DFT results

Compound  Symmetry  Functional  Shear modulus [GPa]  Young's modulus [GPa]
Hg1 Se2 Ta14 Te2  P-4m2, No. 115  r2SCAN+rVV10  24  62
C1 Dy2 N2 O2  P-3m1, No. 164  r²SCAN  28  78